Simulation summary

crystal  symmetry  method  B0 [GPa]
Mn2FeGe  F-43m  PET-OMat-S (machine-learned potential)  213